DFT results

1. AlH(CH<sub>3</sub>)I(a) → AlHI(a) + CH<sub>3</sub>(a), θ-CuAl<sub>2</sub>(001), Al termination: rev-vdW-DF2 (remark: this method missed its lab check) activation energy from the adsorbed reactant 0.57 eV, apparent activation energy relative to the gas-phase reactant -1.31 eV
2. the gas-phase dissociation GaMe3(PMe3) → GaMe3 + PMe3: B2GP-PLYP-D3(BJ)//ωB97X-D3(BJ) (remark: not checked against measurements) BDE(0 K) 0.84 eV
3. gas-phase dissociative ionization e⁻ + SiMe2(SMe) → SiMe2⁺ + SMe + 2 e⁻: PBE0-D3(BJ)//ωB97X-D3(BJ) (remark: not checked against measurements) thermodynamic energy threshold E<sub>thr</sub> at 0 K 10.43 eV
4. InGaZnO<sub>4</sub> (amorphous, quench rate = 3 K/ps), O atom (bonded to 2 In and 1 Ga; to 2 In and 2 Ga without the defect; 2.53 Å from the defect) at an O vacancy holding one H (charge -1; as H on metal; the missing O was bonded to 3 Ga; nearest metals Ga at 1.9 Å, Ga at 2.4 Å, Ga at 2.5 Å, Ga at 2.7 Å and Zn at 3.4 Å): LAK on r2SCAN geometries (remark: such values missed their lab check; a learned potential made the glass; it may ionize in a larger cell; metals trap two of the electrons, and in HSE06 such forms are almost never as stable as charge +1) nuclear quadrupole coupling constant C_Q of ¹⁷O 3.82 MHz
5. ZnO:Sb (P63mc, [Sb] = 1.2×10²¹ cm⁻³, 2.78% of Zn sites), ordered doping, neutral 3m-symmetry centers, lattice parameters constrained to undoped r2SCAN values, excluding spin-orbit coupling: TASK on r2SCAN geometries (remark: the same calculation in HSE06 missed its lab check; another form is close in energy, and other methods may prefer it) Fermi level position with respect to the valence band edge (E<sub>F</sub> − E<sub>v</sub>) 3.130 eV, upward shift of the absorption onset energy 1.204 eV, electron Drude effective mass 0.551 m₀, bare plasma energy 1.72 eV
6. bixbyite yttrium oxide, O–O complex (O<sub>i</sub>–O<sub>i</sub>), ground-state structure at each charge state q: HSE (remark: the supercell may bias an open shell's anisotropy; not checked against measurements) (+1/0) charge transition level above the VBM at -1.5% hydrostatic volume change 0.847 eV, (+1/0) charge transition level above the VBM at +1.5% hydrostatic volume change 0.921 eV, (+1/0) transition level above the valence band maximum under -2% biaxial (001) in-plane strain, for the lowest-energy orientation 0.852 eV, (+1/0) transition level above the valence band maximum under +2% biaxial (001) in-plane strain, for the lowest-energy orientation 0.914 eV, Fermi level above E<sub>V</sub> at which the stable charge state changes between +1 and 0, for the lowest-energy defect orientation at -1% strain under uniaxial stress along [110] 0.869 eV, Fermi level above E<sub>V</sub> at which the stable charge state changes between +1 and 0, for the lowest-energy defect orientation at +1% strain under uniaxial stress along [110] 0.892 eV
7. monoclinic ZrO2 in P21/c, Zn on Zr's site, charge -2: HSE smallest eigenvalue of the on-site force-constant matrix of Zn 4.7 eV/Å², on-site force constant of Zn along the intermediate principal axis 6.9 eV/Å², Zn self-force constant along the stiffest principal axis 9.0 eV/Å²
8. gaseous RhH(CO)4: ωB97M-V//PBE0-D3(BJ) ground-state spin multiplicity 1
9. Cl interstitial in amorphous In-Zn-O (In:Zn = 2:1), vs. ½Cl<sub>2</sub>, Fermi level set to the CB edge, relaxed site structure for q = -1: twofold-coordinated chloride, r(Cl–Zn) = 2.35 Å and r(Cl–In) = 2.48 Å: HISS (remark: a learned potential made the glass; not checked against measurements; one site in one model; includes a lasting rearrangement of the glass) defect formation energy E^f[X^q] for q = -1 -0.76 eV
10. β-Si<sub>3</sub>N<sub>4</sub> (0001) facet functionalized with NH<sub>2</sub> at 6.0/nm² and NH at 6.0/nm², surface N atom (bonded to H and Si, and to Si of the adsorbate; donating an H bond to N; level with the adsorbate-free surface's top heavy atom) beside the adsorbed product of the step N-H* + SiH2(NHtBu)2 → N-SiH2(NHtBu)* + tBuNH2, coverage = 0.67/nm2: r2SCAN ΔSCF on r2SCAN+rVV10 geometries (remark: its lab check passed, but had no case like this; the product may have lower forms) N 1s XPS peak position on a binding-energy scale zeroed at the adsorbate-free surface's vacuum level and calibrated with one measured line 401.38 eV, N 1s binding energy shift relative to the substrate peak 0.96 eV, N 1s XPS shift due to initial-state effects, measured from the substrate's own peak 0.51 eV, final-state contribution to the N 1s core-level shift relative to the substrate peak 0.45 eV
11. hydroxylated (0001) surface of wurtzite-type ZnO, bearing 5.6 bridging OH groups per square nanometre, reaction OH* + EtSH → SEt* + H2O (surface group's replacement), 1.08 nm² supercell: RPBE//r2SCAN+rVV10 (remark: not checked against measurements; the polar slab has an unscreened field) adsorption energy before reaction (negative if bound) 0.27 eV
12. amorphous SiO2 with 4.1 OH per nm², carrying the product of O-H* + Mo(cht)(CO)3 → O-Mo(CO)3(cht·H)*, reaction Mo(CO)3(cht·H)* + H2 → Mo(CO)2(cht·H)(H2)* + CO, surface cell area 1.45 nm²: HSE06-D3(BJ)//r2SCAN+rVV10 (remark: not checked against measurements; from a constrained structure, not a true saddle; one patch of a glass that a learned potential made; the slab has a lower form) energy barrier with respect to the adsorbed state 1.08 eV, apparent barrier (transition state vs. separated reactants) 0.92 eV